amorphous InGaZnO_x (In/Ga/Zn molar ratio 3/2/1), O atom (neighbours Ga at 1.84 Å (which has 4 O), Zn at 2.14 Å (6 O), In at 2.27 Å (5 O), In at 2.31 Å (6 O); 3.29 Å from the defect) at an O vacancy (charge +2; the missing O was bonded to 2 In, 1 Ga and 1 Zn; nearest metals Zn at 2.5 Å, In at 2.8 Å, Ga at 2.8 Å, In at 3.3 Å and In at 3.5 Å); r2SCAN (remark: such values missed their lab check; a learned potential made the glass; includes a lasting rearrangement of the glass); quadrupole coupling C_Q of ¹⁷O: 3.83 MHz; field-gradient asymmetry η: 0.79
Al2 Au1 [Fm-3m, #225], Cl interstitial, most stable site, Cl next to 4 Al and 1 Au, host Au displaced off the lattice sites, Cl taken from Cl2 gas; r2SCAN (remark: not checked against measurements); solution energy (without zero-point energy): 2.24 eV; solution energy (with zero-point energy): 2.25 eV
Y(EtCp)3 adsorbed on hydroxylated α-Al2O3(0001), with 15.3 bridging OH per nm², molecular adsorption, coverage 0.73 nm⁻²; r2SCAN+rVV10; deformation energy of the surface: 0.02 eV; deformation energy of the adsorbate: 0.13 eV; interaction energy of the deformed adsorbate and surface: -1.20 eV; nonlocal dispersion term of the adsorption energy: -0.79 eV
SiH4(a) → SiH3(a) + H(a) on the Mo(110) surface with a preadsorbed oxygen density of 8.0 atoms/nm², A = 1.12 nm²; rev-vdW-DF2 (remark: this method missed its lab check on clean surfaces' barriers; the layer rearranges into a higher form than its reference, and a lower one may exist; the clean surface's value is doubtful; the top lies below the separated reactants or products); energy of the transition state less that on the clean surface, both relative to the gas: 0.50 eV
amorphous InGaZnO4, Zn atom (bonded to 4 O; 3.68 Å from the defect) at an O vacancy (charge 0; the missing O was bonded to 2 Ga and 1 Zn; nearest metals Ga at 1.4 Å, Ga at 1.5 Å, Zn at 2.8 Å, In at 2.9 Å and In at 3.4 Å); r2SCAN (remark: such values missed their lab check; a learned potential made the glass; includes a lasting rearrangement of the glass); quadrupole coupling C_Q of ⁶⁷Zn: 24.7 MHz; field-gradient asymmetry η: 0.73
rhombohedral-stacked bilayer BN (Ab Bc from bottom to top), stacking listed bottom to top, anions in uppercase; HSE06 on r2SCAN+rVV10 geometries (remark: not checked against measurements); valence band maximum relative to the vacuum above (at K): -6.512 eV; share of the valence band maximum on layer 1 from the bottom: 100 %; share of the valence band maximum on layer 2 from the bottom: 0.00 %
second transition state in the aqueous cleavage of the Si-H bond of SiH3-H by OH⁻, 3 further explicit waters, etchant at 1 mol/L, associative path; at this point: Si-H breaks; B3LYP-D4/C-PCM; Si-H distance (bond to the leaving group): 2.254 Å; magnitude of the imaginary frequency: 245 cm-1
pristine copper (111) substrate, N atom (in C4H13AlN; bonded to 3 C and Al) of reacted AlH3(NEtMe2) (split into C4H13AlN (on Cu) and H (on Cu)), surface concentration Γ = 1.14 nm⁻²; r2SCAN+rVV10 (remark: other products may be lower); shortest bond length N-C: 1.48 Å; longest bond length N-C: 1.50 Å; bond length N-Al: 2.06 Å; height above the adsorbate-free surface's top heavy atom: 3.5 Å
HfO2:Sn (Pca2₁, Sn on 12.5% of cation sites), no applied stress, random alloy modelled by one Hf28Sn4O64 SQS, single-domain, axis convention: 1 the longest axis, 3 parallel to P on the fluorite-referenced branch; LDA (remark: not checked against measurements); elastic constant C11: 383 GPa; elastic constant C22: 408 GPa; elastic constant C33: 392 GPa; elastic constant C23: 134 GPa; elastic constant C13: 111 GPa; elastic constant C12: 155 GPa
Si(CH3)2(OH) adsorbed on W(110); RPBE//rev-vdW-DF2 (remark: the same calculation in rev-vdW-DF2 missed its lab check); formation energy (against CH4(g), SiH4(g), H2O(g) and H2(g)): -0.65 eV
Al2 La1 [Fd-3m, #227], jump of one host Al atom into a neighboring Al vacancy, hop length 2.88 Å, hop vector (0, 0.25, 0.25) in units of the lattice vectors a, b, c; PBEsol (remark: not checked against measurements); energy barrier: 0.86 eV
reaction Ir(C2H4)(Cp)* → Ir(Cp)* + C2H4* on Si-terminated IrSi(011) (axes b < a < c); rev-vdW-DF2; Ir-C distance in the transition state (breaking bond): 2.65 Å; magnitude of the transition state's imaginary frequency (rigid slab): 172 cm-1; net Bader charge on the adsorbate in the transition state: -0.46 e; zero-point correction to the forward barrier: -0.05 eV
the aqueous cleavage of the Ge-H bond of GeH(GeH3)2-H (a cluster model of germanium) by NH3, 3 further explicit waters, etchant at 1 mol/L, direct path with no adduct; ωB97M-V/SMD//B3LYP-D4 (remark: this method missed its lab check; no saddle was found, so a constrained structure stands in for it); electronic energy of the first transition state relative to the separated reactants (Ge-N forms and Ge-H breaks): 120.5 kJ/mol
a-HfO2 (6.7 OH/nm²), reaction [C6H13S]* + HfCl4 → Cl* + [C6H13S]HfCl3 at a full inhibitor layer of hexanethiol (bound by HexSH + OH* → C6H13S* + H2O; 4.2 per nm²), less one molecule per cell,, 1.19 nm² slab cell, gas phase at 10 Pa; transition-state theory on rev-vdW-DF2//r2SCAN+rVV10 (remark: not checked against measurements; a lower path may exist; from a constrained structure, not a true saddle; one patch of a glass that a learned potential made; the products lie above the transition state; the top may be a constrained point on the way into the layer; with estimated vibrations); log10 of the rate constant of the reaction from the adsorbed state in s⁻¹ (250 °C): 1.7
the reaction Ti(C6H6)2(g) + 2 SiH2I2(g) → TiSi2(s) + 2 C6H6(g) + 4 HI(g); ωB97M(2) with measured sublimation enthalpies and rev-vdW-DF2's formation energy of the solid (remark: the same calculation in ωB97M-V missed its lab check); reaction enthalpy at 298 K: 0.53 eV
H-covered Si(001)-2×1, strained by +1.5% in its plane, reaction SiH4(g) + H* → SiH3* + H2(g) (exchange with a surface group; the molecule's Si atom gives one of its own H atoms to the leaving group, and takes the surface's) at a surface Si atom, 2.44 nm² cell; transition-state theory on rev-vdW-DF2//r2SCAN+rVV10 (remark: not checked against measurements); log10 of the rate of crossing the barrier in s⁻¹ (from the gas at 1 Torr, per free site, 400 °C): -10.3; log10 of the rate of crossing the barrier in s⁻¹ (from the gas at 1 Torr, per free site, 600 °C): -6.6; log10 of the rate of crossing the barrier in s⁻¹ (from the gas at 1 Torr, per free site, 800 °C): -4.3; log10 of the rate of crossing the barrier in s⁻¹ (from the gas at 1 Torr, per free site, 1000 °C): -2.6
the reaction CNH* → CN* + H* on Hf/N-terminated HfN(100); r2SCAN+rVV10//rev-vdW-DF2 (remark: the same calculation in rev-vdW-DF2 missed its lab check; the program warned about an electronic state); activation barrier from the adsorbed reactant: 0.87 eV
wurtzite AlN with Ca on 8.33% of the cation sites and Ti on 8.33% of the cation sites, (0001) film at +2% biaxial strain, one quasi-random Al40Ca4Ti4N48 cell; r2SCAN+rVV10; effective coordination number of N: 3.7; mean bond length of N: 1.921 Å
LuNiGe3 [Cmmm], r2SCAN structure, axes c < a < b; HSE06; product ρλ of resistivity and mean free path (constant mean free path, along a): 15.2 ×10⁻¹⁶ Ω m²; product ρλ of resistivity and mean free path (constant mean free path, along b): 57.7 ×10⁻¹⁶ Ω m²; product ρλ of resistivity and mean free path (constant mean free path, along c): 16.4 ×10⁻¹⁶ Ω m²; product ρλ of resistivity and mean free path (constant mean free path, from the conductivity's mean over directions): 20.8 ×10⁻¹⁶ Ω m²
ZnBr⁻ formation by electron attachment to gas-phase ZnBrI with loss of a neutral iodine atom; ωB97M-V//ωB97X-D3(BJ) (remark: not checked against measurements); thermochemical threshold energy at 0 K: 0.93 eV
oxidation of the Ge–Si bond in the SiGe cluster model Ge(SiH3)F2-SiH3 by HO2⁻ in water, stepwise oxidative pathway, 1 M etchant, 3 added explicit waters; ωB97M-V/C-PCM//B3LYP-D4 (remark: this method missed its lab check; no saddle was found, so a constrained structure stands in for it); Gibbs energy of the first transition state relative to the separated reactants (Ge-O forms, 25 °C): 16.2 kJ/mol
quartz (SiO2) [P3221, #154], complex formed by the H interstitial and As substituting for Si, charge -1, spin 1/2, about C1 symmetry, nucleus: Si with 4 O at 1.60 to 1.63 Å, 3.04 Å from the atom with the most spin; HSE06 (remark: this charge is never the stable one); net spin on the atom (in its Voronoi cell): 0.002 electrons; net s spin on the atom (in its PAW sphere): 0.001 electrons; net p spin on the atom (in its PAW sphere): 0.001 electrons
zinc-blende InP [F-43m], vacancy of In, charge 0, spin 1/2, about Cs symmetry, nucleus: P with 3 P at 2.25 Å, part of the defect, 5.2 Å from the atom with the most spin; HSE06 (remark: a lower, rearranged state exists; the state is in doubt; rough, as it's sensitive to the k-mesh; the isotropic part lacks core polarization); principal ³¹P hyperfine value (smallest in size): 1.09 MHz; principal ³¹P hyperfine value (middle in size): 1.22 MHz; principal ³¹P hyperfine value (largest in size): 2.64 MHz
gaseous SiCl2(NEtMe), name: dichloro(ethylmethylamido)silicon; B2GP-PLYP-D3(BJ)//ωB97X-D3(BJ) (remark: not checked against measurements); vertical ionization energy: 7.61 eV; adiabatic ionization energy: 6.52 eV; vertical electron affinity: 1.07 eV; adiabatic electron affinity: 2.20 eV; anion vertical detachment energy: 3.19 eV
AlH3Cl adsorbed on the Al/Co termination of CoAl(110); optB88-vdW//rev-vdW-DF2 (remark: the same calculation in rev-vdW-DF2 missed its lab check); formation energy (against Al(s), HCl(g) and H2(g)): -3.68 eV
wurtzite GaN with 18.8% Zn on the cation sublattice compensated by V_N on 6.25% of N sites, zero stress, single Ga39Zn9N45 SQS, lowest-energy unconstrained switching path found, 48 f.u. reversed; r2SCAN+rVV10 (remark: not checked against measurements); switching barrier: 96.7 meV per formula unit
an adlayer of atomic F on Mo/N-terminated β-Mo2N(001), 1.08 nm² cell; rev-vdW-DF2 (remark: the surface itself rearranges); work function (16.7 per nm²): 7.29 eV; mean Bader charge per adsorbate (16.7 per nm²): -0.58 e
P substituting for Ni at the Σ3 (111)[1-10] symmetric tilt grain boundary in CsCl-type NiAl, segregant areal density 3.52 nm^-2; r2SCAN + Landauer transport (remark: this method missed its lab check on pure metals' clean boundaries; may not be converged); specific resistance added to the clean boundary's: 0.456 fΩ m²; specific resistance: 1.16 fΩ m²; mean electron reflection probability: 55.6 %; Landauer conductance per area: 0.4808 ×10¹⁵ S/m²
4H-SiC, complex formed by the H interstitial and P substituting for Si, quasi-cubic (k) Si site, total magnetic moment 0 μB for q = +2 and 1 μB for q = +1, metastable configuration for q = +1; DD-r2SCAN (remark: one charge is never the lowest (negative U); it has rearranged away from the named sites; the pair isn't bound at some charges; such values missed their lab check); vertical photoionization energy (electron release from charge +1): 2.03 eV; vertical emission energy if radiative (hole capture at charge +1): 1.47 eV
one Sr atom on free-standing graphene with a Stone-Wales defect, where it lands; r2SCAN+rVV10; Bader charge of Sr: 1.48 e; Hirshfeld moment of Sr: 0.00 μB; net spin moment: 0 μB; shortest Sr-C distance: 2.49 Å
initially bare TiN(100), then modified (added F: 1.4 per nm²), recoil ejection of F from the surface, kick along the outward normal to the F atom, which has 1 F-Ti bond to the surface and is outermost, 0.71 nm² cell at 0 K; r2SCAN molecular dynamics (remark: not checked against measurements; the fragment may still share charge with the slab where its flight was stopped); threshold recoil energy: 6.20 eV; ratio of the threshold recoil energy to the frozen-atom removal energy: 1.01
*AlH2I → *AlHI + *H on theta-CuAl2(001) (Al-terminated); RPBE//rev-vdW-DF2; activation barrier from the adsorbed reactant: 0.20 eV; energy of the transition state relative to the gas-phase reactant: -1.13 eV